1. Cs2Sc5Th3As4Te6 (R-3m), compare: mixture: DFT (LDA) V_LDA 27.44 Å^3/atom, formation energy in the local density approximation -1.325 eV per atom